Crystal, Space group, Theory, Formation energy per atom [eV/atom]
C13H13NO2S, P-1, r²SCAN+rVV10, -0.16
orthorhombic SnPd5La12, Immm, r²SCAN, -0.58
orthorhombic Sn3InIr, Pmma, r²SCAN, -0.12
orthorhombic OsRb3H7, Fmm2, r²SCAN, -0.33
monoclinic In5Ir2Y4, P2/m, r²SCAN, -0.69
AgCu3F9, P21, r²SCAN+U, -1.62
Y2AlSi, P21/m, r²SCAN, -0.73
tetragonal Sr8P5H, I-4, r²SCAN+rVV10, -1.21